Calculated properties

Q: What does r2SCAN give for LaPt [I41/amd]?
A: The density is 10.93 g/cm³, the energy relative to the most stable decomposition products is 18 meV/atom, the cohesive energy per atom is 6.06 eV per atom and the total density of states (TDOS) at E$_{F}$ is 0.68 per eV per atom.

Task: estimate the rev-vdW-DF2 result for In$_{2}$La$_{3}$Se$_{5}$ [#65].
Answer: magnetic moment per atom 0.0 Bohr magnetons per atom

Q: What does r2SCAN give for Hf2AuC [Cmcm]?
A: The shear modulus G is 66 GPa and the Young's modulus is 175 GPa.

Q: What does r2SCAN give for LaCu3Ti4O12 [Im-3]?
A: The density is 5.70 g/cm³, the energy relative to the most stable decomposition products is 28 meV/atom, the cohesive energy per atom is 6.09 eV per atom and the total density of states (TDOS) at E$_{F}$ is 0.28 per eV per atom.

Task: estimate the r2SCAN+rVV10 result for SnGa$_{2}$ZnAs$_{4}$ [#121].
Answer: bulk modulus K 70 GPa

Task: estimate the HSE06 result for MoWO$_{6}$ [#14].
Answer: calculated smallest valence-to-conduction band separation at the same k-point 2.28 eV and calculated band gap including spin-orbit coupling 2.28 eV

Task: estimate the r2SCAN+rVV10 result for Rb4Ag2H3I4F5 [P1].
Answer: magnetic moment per atom 0.0 Bohr magnetons per atom

Task: estimate the r2SCAN result for CdAl3PbAs5 [P1].
Answer: average volume per atom 25 Å^3/atom

Task: estimate the HSE06+D3 result for Au$_{4}$CuSb$_{4}$P$_{8}$F$_{47}$ [#1].
Answer: calculated smallest valence-to-conduction band separation at the same k-point 3.49 eV, calculated band gap including spin-orbit coupling 3.32 eV, density 4.04 g/cm³ and energy relative to the most stable decomposition products 166 meV/atom

Task: estimate the r2SCAN result for the (0 1 0) facet of Bi$_{8}$La$_{10}$O$_{27}$ [#1] (remark: may be polar).
Answer: surface formation energy 0.3 J/m2

Task: estimate the G₀W₀@r2SCAN result for Al$_{2}$Ge$_{5}$O$_{13}$ [#10].
Answer: calculated smallest vertical QP gap minus fundamental QP gap (G₀W₀ without e–h interaction) 0.00 eV

Q: What does r2SCAN give for Bi$_{3}$KO$_{5}$ [#7]?
A: The average volume per atom is 19 Å^3/atom.